cubic diamond (C), substitutional S, net spin moment: 0 μB for charge 0, 1 μB for charge -1
functional: DD-r2SCAN
(0/-1) level relative to the valence band maximum: 5.30 eV
(0/-1) level's depth below the conduction band minimum: 0.29 eV

monoclinic HfO2, H–Ti defect pair (H_i–Ti_Hf), total spin moment of 1 μB in the 0 charge state and 0 μB in the -1 charge state, with a metastable structure in the 0 charge state
functional: DFT-HSE06
remark: one charge is never the lowest (negative U)
(0/-1) level relative to the valence band maximum: 4.36 eV
(0/-1) level's depth below the conduction band minimum: 1.36 eV

4H-SiC, Al replacing C, at the k site of the C sublattice, magnetization 1 μB (charge state +2) and 2 μB (charge state +1), metastable geometry in charge state +1
functional: HISS
remark: the same atoms are lower as another defect; the spin is unsure; this method missed its lab check
(+2/+1) level relative to the valence band maximum: 1.25 eV
(+2/+1) level's depth below the conduction band minimum: 2.43 eV

alpha-Al2O3, H–Si defect pair (H_i–Si_Al), total spin moment of 1 μB in the +1 charge state and 0 μB in the 0 charge state, with a metastable structure in the 0 charge state
functional: DFT-HSE06
remark: one charge is never the lowest (negative U)
(+1/0) level relative to the valence band maximum: 4.49 eV
(+1/0) level's depth below the conduction band minimum: 3.62 eV

wurtzite AlN, vacancy–Ge defect pair (V_N–Ge_Al), total spin moment of 1 μB in the -1 charge state and 0 μB in the -2 charge state, with a metastable structure in the -2 charge state
functional: DFT-HSE06
remark: one charge is never the lowest (negative U)
(-1/-2) level relative to the valence band maximum: 5.18 eV
(-1/-2) level's depth below the conduction band minimum: 0.42 eV

Al8SbAs7 (space group F-43m), K replacing Al, ordered alloy, 16e site, CN = 4 (As), mean bond 2.48 Å
functional: DD-RSH-CAM
remark: a less sure level
(0/-1) level relative to the valence band maximum: 0.66 eV
(0/-1) level's depth below the conduction band minimum: 1.12 eV

ZrHfO4 (space group Pc), N replacing O, O site, CN = 2 Hf + 1 Zr, ⟨d⟩ = 2.11 Å, M = 1 μB (q = +2) and 0 μB (q = +1), metastable geometry for q = +2
functional: DD-r2SCAN
(+2/+1) level relative to the valence band maximum: 2.00 eV
(+2/+1) level's depth below the conduction band minimum: 4.33 eV

nitrogen substituting for oxygen in amorphous gallium zinc oxide with Ga:Zn = 5:1, mean of 4 sites, coordination of the replaced O: 2 Ga + 1 Zn
functional: DFT-HSE06
remark: a learned potential made the glass; not checked against measurements, and a related check on crystals missed
(+1/-1) level relative to the valence band maximum: 1.89 eV

an adatom of Ni on free-standing monolayer antimonene (buckled honeycomb)
functional: r2SCAN+rVV10
remark: such values missed their lab check
(0/-1) level relative to the valence band maximum: 1.70 eV
(0/-1) level's depth below the conduction band minimum: -0.20 eV
vacuum-referenced (0/-1) charge transition level: -3.37 eV

MgZn7Se8 (space group F-43m), As on Mg's site, an ordered alloy
functional: r2SCAN with HSE06 band edges
remark: a charge may not be stable; the host's gap may be too narrow
(+2/+1) level relative to the valence band maximum: 0.29 eV
(+2/+1) level's depth below the conduction band minimum: 2.20 eV

CaF2 (space group Fm-3m), Na on Ca's site next to Na on Ca's site, in its lowest form at each charge
functional: DFT-r2SCAN
remark: the spin is unsure; not checked against measurements
(0/-1) level relative to the valence band maximum: 0.35 eV
pressure coefficient of the (0/-1) charge transition level with respect to the valence band edge: -1 meV/GPa
d(EC − ET)/dp, 0/-1 level: 68 meV/GPa

ceria (CeO2), Cu replacing Ce
functional: DFT-HSE06
remark: less sure for a partly filled d or f shell; r2SCAN misplaces the host's 4f levels; a charge may not be stable; a lower state may be missing; the host's gap may be too narrow; this method missed its lab check
(-2/-3) level relative to the valence band maximum: 3.61 eV
(-2/-3) level's depth below the conduction band minimum: 0.01 eV

Al4Sb3As (space group P-43m), Se replacing Sb, ordered phase of the alloy
functional: DD-RSH-CAM + a hydrogenic model with r2SCAN's band mass
remark: spin-orbit coupling matters here, and is left out; this method missed its lab check
(+1/0) level relative to the valence band maximum: 1.45 eV
(+1/0) level's depth below the conduction band minimum: 0.02 eV

zinc-blende SiGe (space group F-43m), vacancy of Si next to interstitial H, an ordered alloy, net spin 0 μB at charge +1 and 1 μB at charge 0
functional: DFT-HSE06
(+1/0) level relative to the valence band maximum: 0.10 eV
(+1/0) level's depth below the conduction band minimum: 0.99 eV

GaInZnO4 (space group R3m), Ca replacing Ga
functional: DFT-HSE06
remark: a lower state may be missing; the carriers may be the host's own; a charge may not be stable; the host's gap may be too narrow; not checked against measurements
(+1/0) level relative to the valence band maximum: 0.34 eV
(+1/0) level's depth below the conduction band minimum: 2.72 eV

V_S–W_Hf defect complex in free-standing 1L 1T-HfS2
functional: dielectric-dependent range-separated hybrid r2SCAN
remark: such values missed their lab check
(+2/+1) level relative to the valence band maximum: 1.20 eV
(+2/+1) level's depth below the conduction band minimum: 1.85 eV
vacuum-referenced (+2/+1) charge transition level: -6.29 eV
(+1/0) level relative to the valence band maximum: 2.17 eV
(+1/0) level's depth below the conduction band minimum: 0.88 eV
vacuum-referenced (+1/0) charge transition level: -5.32 eV

periclase (MgO), B replacing O
functional: DFT-HSE06
remark: the host's gap may be too narrow
(+4/+3) level relative to the valence band maximum: 2.11 eV
(+4/+3) level's depth below the conduction band minimum: 4.42 eV

hafnon (HfSiO4), Re replacing Hf
functional: DD-RSH-CAM
remark: spin-orbit coupling matters here, and is left out; less sure for a partly filled d or f shell
(0/-1) level relative to the valence band maximum: 5.47 eV
(0/-1) level's depth below the conduction band minimum: 3.42 eV

beta-Si3N4, H–Si defect pair (H_i–Si_N), 3-fold Si-coordinated N site, mean distance 1.74 Å, total magnetic moment 1 μB for q = -1 and 0 μB for q = -2, metastable configuration for q = -1
functional: HISS
remark: one charge is never the lowest (negative U); the pair isn't bound at some charges; this method missed its lab check
(-1/-2) level relative to the valence band maximum: 4.04 eV
(-1/-2) level's depth below the conduction band minimum: 2.58 eV

Al3YN4 (space group Cm), Cd replacing Y, ordered phase of the alloy
functional: r2SCAN with HSE06 band edges
remark: the host's gap may be too narrow; this method missed its lab check
(0/-1) level relative to the valence band maximum: 1.22 eV
(0/-1) level's depth below the conduction band minimum: 2.49 eV

CdMg3Te4 (space group P-43m), P replacing Cd, ordered phase of the alloy
functional: DFT-HSE06
remark: spin-orbit coupling matters here, and is left out; a charge may not be stable; the host's gap may be too narrow
(-2/-3) level relative to the valence band maximum: 2.55 eV
(-2/-3) level's depth below the conduction band minimum: 0.20 eV

Al3GaP4 (space group P-43m), Li replacing Ga, ordered phase of the alloy
functional: r2SCAN with HSE06 band edges + a polaron self-interaction correction
remark: not converged with the cell's size; may be too deep
(-1/-2) level relative to the valence band maximum: 0.98 eV
(-1/-2) level's depth below the conduction band minimum: 1.33 eV

anatase TiO2, Cu replacing Ti, net spin moment: 4 μB for charge +1, 3 μB for charge 0
functional: HISS
remark: the same atoms are lower as another defect; the host itself traps this carrier about as well; this method missed its lab check
(+1/0) level relative to the valence band maximum: 1.35 eV
(+1/0) level's depth below the conduction band minimum: 3.11 eV

alpha-GaN, vacancy–Al defect pair (V_N–Al_Ga), net spin moment: 0 μB for charge +3, 1 μB for charge +2
functional: DD-r2SCAN
remark: one charge is never the lowest (negative U); the pair isn't bound at some charges
(+3/+2) level relative to the valence band maximum: 0.84 eV
(+3/+2) level's depth below the conduction band minimum: 2.85 eV

Zn4SeS3 (space group P-43m), Ru at an interstitial site, ordered phase of the alloy
functional: DFT-HSE06
remark: a lower state may be missing; less sure for a partly filled d or f shell; the host's gap may be too narrow; this method missed its lab check
(+2/+1) level relative to the valence band maximum: 1.26 eV
(+2/+1) level's depth below the conduction band minimum: 1.77 eV
(+1/0) level relative to the valence band maximum: 2.11 eV
(+1/0) level's depth below the conduction band minimum: 0.93 eV

Se-substitutional Sb in freestanding ML 1T-SnSe2
functional: r2SCAN+rVV10
remark: the same atoms are lower as another defect; such values missed their lab check
(+2/+1) level relative to the valence band maximum: -0.54 eV
(+2/+1) level's depth below the conduction band minimum: 1.64 eV
vacuum-referenced (+2/+1) charge transition level: -6.87 eV

extra nickel atom in amorphous SiOₓ where x = 1.75, averaged over the lowest-energy site in each cell
functional: DD-PBE0 on r2SCAN geometries
remark: not checked against measurements; the glass is a bond-switching model; charge or spin leaves the guest in some cells; an electronic state is unsure
(+3/+2) level relative to the valence band maximum: 0.67 eV

alpha-AlF3 (space group R-3c), W on Al's site
functional: DD-RSH-CAM
remark: spin-orbit coupling matters here, and is left out; less sure for a partly filled d or f shell; a charge may not be stable; the host's gap may be too wide
(-2/-3) level relative to the valence band maximum: 15.09 eV
(-2/-3) level's depth below the conduction band minimum: 0.43 eV
(-3/-4) level relative to the valence band maximum: 15.11 eV
(-3/-4) level's depth below the conduction band minimum: 0.42 eV

rutile GeO2, Co replacing Ge, total spin moment of 2 μB in the -1 charge state and 3 μB in the -2 charge state, with a metastable structure in the -1 charge state
functional: DFT-HSE06
remark: a lower electronic state was found
(-1/-2) level relative to the valence band maximum: 2.74 eV
(-1/-2) level's depth below the conduction band minimum: 1.03 eV

N on Se's site beside a vacancy of Se in the same plane in free-standing monolayer 2H-WSe2
functional: dielectric-dependent range-separated hybrid r2SCAN
remark: a charge is only barely stable; such values missed their lab check
(+1/0) level relative to the valence band maximum: 0.12 eV
(+1/0) level's depth below the conduction band minimum: 2.46 eV
vacuum-referenced (+1/0) charge transition level: -5.65 eV

bixbyite Sc2O3, Sc-site vacancy, at the Sc site with 6 O neighbors (average distance 2.12 Å), spin moment 1 μB in the -2 charge state and 0 μB in the -3 charge state
functional: DD-r2SCAN
remark: one charge is never the lowest (negative U)
(-2/-3) level relative to the valence band maximum: 2.09 eV
(-2/-3) level's depth below the conduction band minimum: 4.62 eV

amorphous BN (sp²-bonded) containing one interstitial Rh atom, averaged over the lowest-energy site in each cell
functional: r2SCAN+rVV10 on r2SCAN geometries
remark: not checked against measurements; the glass is a bond-switching model; the guest binds to a flaw of the glass in some cells; inside a band
(+2/+1) level relative to the valence band maximum: -0.39 eV